{"compound": "H-covered Ge(110)", "system": "reaction AsH3(g) + H* → AsH2* + H2(g) (exchange with a surface group; the two bonds swap partners) at a surface Ge atom, 1.36 nm² cell", "method": "r2SCAN+rVV10", "remark": "not checked against measurements", "Ea (relative to the adsorbed state) [eV]": 1.88, "ΔE‡ measured from the infinitely separated reactants [eV]": 1.73, "barrier for the back reaction of the adsorbed products [eV]": 2.25, "ΔE‡_overall, largest rise from any state to a subsequent one, desorption step included [eV]": 1.88}
{"compound": "wurtzite AlN alloyed with La at 8.33% of the cation sites", "system": "zero pressure, one Al44La4N48 SQS", "method": "LDA", "remark": "the same calculation in r2SCAN+rVV10 missed its lab check", "ε∞,⊥": 5.02, "ε∞ (E ∥ c)": 5.19}
{"compound": "tetragonal PbTiO3(001) thin film (space group P4mm) with platinum (001) top and bottom electrodes shorted together", "system": "single-domain PbO-terminated slab at -1% biaxial misfit strain, 17 cation layers thick, fcc Pt constrained to the slab's in-plane lattice, abrupt contacts", "method": "r2SCAN+rVV10", "remark": "not checked against measurements", "internal electric field along the film normal (positive along the polarization) [MV/cm]": -1.2}
{"compound": "hydroxylated m-ZrO2(-111) slab carrying 4.5 bridging OH per nm²", "system": "reaction Zr(NMe2)4 → Zr(NMe2)3* + NMe2* (Zr(NMe2)4 = tetrakis(dimethylamido)zirconium) at a full inhibitor layer of (dimethylamino)trimethylsilane (bound by SiMe3(NMe2) + H* → SiC3H9* + C2H7N; 3.0 per nm²), 1.33 nm² periodic slab model", "method": "HSE06-D3(BJ)//r2SCAN+rVV10", "remark": "not checked against measurements; a higher saddle may lie on the way; from a constrained structure, not a true saddle", "transition-state level, with the zero of energy at the separated reactants [eV]": 2.64, "activation energy Ea referenced to the adsorbed state [eV]": 3.44, "TS energy on the inhibited surface relative to that on the uninhibited surface, each at its best site [eV]": 4.60}